{"compound": "TaB2", "space_group": "P6/mmm, hexagonal", "system": "one excess Mn atom, on a B site, having kicked out the B atom", "method": "r²SCAN", "atomic magnetic moment of manganese [μB]": 0, "V_rel [Å3]": 18.7, "shortest manganese-boron distance [Å]": 1.91}